At the DFT-PBEsol level, the band of the torsion of OH bonded to Ga (one mode per cell) at the reacting site before the step O-H* + O-AlMe2* → (O)2AlMe* + CH4 (earlier: AlMe3 monomer binds at O-H and loses Me as CH4) on OH-terminated amorphous InGaZnO₄ (6.9 OH nm⁻²) (1.2 nm² surface cell) (remark: not checked against measurements; one small patch, and a learned potential made the glass; rough, from few k-points) shows an IIR per cell (in-plane, x + y) of 26 km/mol.
At the r2SCAN+rVV10 level, the band of the twist of CH2 bonded to C and Ru (mixed with the rock of CH2 bonded to C and Ru; the lower in wavenumber of 2 such; one mode per cell) at the reacting site after the step Ru(dmbd)(CO)3 → Ru(dmbd)(CO)2* + CO (dmbd = 2,3-dimethylbutadiene) on β-Si₃N₄(0001) surface terminated with 6.0 NH₂ and 6.0 NH per nm² (1.5 nm² surface cell) (remark: not checked against measurements; the product may have lower forms) shows an out-of-plane IR intensity per cell of 6.9 km/mol.
At the DFT-PBEsol level, the band of the bend of OH bonded to Sn (the lower in wavenumber of 2 such; 2 modes per cell) at the reacting site before the step Sn-O-H* + HfCl4 → Sn-O-HfCl3* + HCl (earlier: SnCl4 binds at O-H and loses Cl as HCl, then H2O replaces the grafted group's Cl with OH, releasing HCl (three times)) on α-cristobalite SiO₂(101) surface with 4.9 single silanol groups per nm² (1.6 nm² surface cell) (remark: not checked against measurements) shows an out-of-plane IR intensity per cell of 31 km/mol.
At the r2SCAN+rVV10 level, the band of the C-C stretch of CH bonded to two C and Ru (mixed with the bend of CH bonded to two C and Ru; the 2nd highest in wavenumber of 4 such; 2 modes per cell) at the reacting site after the step RuCp2 → Ru(C5H5)* + C5H5* on Ru(0001), with a quarter layer of O in hcp hollows (2×2) (1.0 nm² cell) (remark: not checked against measurements; the product may have lower forms) shows an out-of-plane IR intensity per cell of 0.0 km/mol.
According to rev-vdW-DF2, the band of the rock of CH3 bonded to Si (the 3rd highest in wavenumber of 3 such; one mode per cell) at the reacting site before the step SiMe3* → SiMe2* + Me* (earlier: SiMe3(NMe2) dissociates at its bond to NMe2) on clean Ir(111) (1.0 nm² surface cell) (remark: not checked against measurements) has an out-of-plane IR intensity per cell of 0.0 km/mol.
According to r2SCAN+rVV10, the band of the bend of SiH bonded to three Si (2 modes per cell) at the reacting site after the step SiH4(g) → SiH3* + H* (at the two atoms of one dimer (bare Si and bare Si)) on clean Si(001)-2×1 (2.4 nm² cell) (remark: not checked against measurements; the product may have lower forms) has an out-of-plane IR intensity per cell of 0.2 km/mol.
According to DFT-PBEsol, the band of the skeletal bend at Hf bonded to six O (mixed with the Mo-O stretch of O bonded to two Hf and Mo; skeletal bend at Mo bonded to Cl and five O; one mode per cell) at the reacting site before the step O-H* + O-MoO2Cl* → (O)2MoO2* + HCl (earlier: MoO2Cl2 binds at O-H and loses Cl as HCl) on hydroxylated monoclinic HfO2(001), with 7.6 bridging OH per nm² (1.1 nm² cell) (remark: not checked against measurements; less sure, as it couples to atoms that were held) has an out-of-plane IR intensity per cell of 18 km/mol.
According to r2SCAN+rVV10, the band of the antisymmetric deformation of CH3 bonded to N (the higher in wavenumber of 2 such; 2 modes per cell) at the reacting site after the step SiMe3(NMe2) → SiMe3* + NMe2* on pristine GaN(101̄0) (1.0 nm² surface cell) (remark: not checked against measurements; the product may have lower forms) has an out-of-plane IR intensity per cell of 0.9 km/mol.
At the r2SCAN+rVV10 level, the band of the symmetric C-H stretch of CH3 bonded to Si (3 modes per cell) at the reacting site after the step O-H* + SiMe3(NMe2) → O-SiMe3* + HNMe2 on TiN(111) capped by a complete O layer occupying the sites the next N layer would take, one O in three bearing H (0.9 nm² surface cell) (remark: not checked against measurements; an idealized termination; the product may have lower forms) shows an out-of-plane IR intensity per cell of 27 km/mol.
According to rev-vdW-DF2, the band of the O-H stretch of hydrogen-bonded OH bonded to two La (one mode per cell) at the reacting site before the step O-H* + MoO2Cl2 → O-MoO2Cl* + HCl on hydroxyl-terminated hexagonal La₂O₃(0001) with a surface OH density of 10.0 nm⁻² (1.2 nm² surface cell) (remark: not checked against measurements; one of several forms of this termination) has an out-of-plane IR intensity per cell of 4.9 km/mol.
According to r2SCAN+rVV10, the band of the antisymmetric C-H stretch of CH3 bonded to N (the higher in wavenumber of 2 such; 3 modes per cell) at the reacting site after the step Ge-H* + Hf(NMe2)4 → Ge-Hf(NMe2)3* + HNMe2 on Ge(100)-(2×1):H with one H bonded to each Ge of every dimer (1.3 nm² surface cell) (remark: not checked against measurements; the product may have lower forms) has an out-of-plane IR intensity per cell of 5.1 km/mol.
According to DFT-PBEsol, the band of the rock of CH3 bonded to Si (mixed with the antisymmetric Si-C stretch of CH3 bonded to Si; the 2nd highest in wavenumber of 3 such; 2 modes per cell) at the reacting site after the step S-H* + SiMe3(NMe2) → S-SiMe3* + HNMe2 on zinc-blende ZnS(110), with one H2S for each top Zn, a third of them split into SH and H (1.2 nm² cell) (remark: not checked against measurements; the product may have lower forms; rough, from few k-points) has an IIR per cell (in-plane, x + y) of 35 km/mol.
According to DFT-PBEsol, the band of the rock of CH3 bonded to Si (mixed with the antisymmetric Si-C stretch of CH3 bonded to Si; the 3rd highest in wavenumber of 3 such; 2 modes per cell) at the reacting site after the step O-H* + SiMe3(NMe2) → O-SiMe3* + HNMe2 on hydroxylated α-Al2O3(1-102), with 4.1 terminal OH and 4.1 bridging OH per nm² (1.2 nm² cell) (remark: not checked against measurements; the product may have lower forms; rough, from few k-points) has an IIR per cell (in-plane, x + y) of 3.8 km/mol.
At the r2SCAN+rVV10 level, the band of the symmetric N-H stretch of weakly hydrogen-bonded NH2 bonded to Al (4 modes per cell) at the reacting site before the step N-H* + Hf(NMe2)4 → N-Hf(NMe2)3* + HNMe2 on (NH₂ + H)/AlN(101̄0) at full coverage (one NH₂ atop each surface Al, one H atop each surface N) (0.9 nm² surface cell) (remark: not checked against measurements) shows an out-of-plane IR intensity per cell of 1.0 km/mol.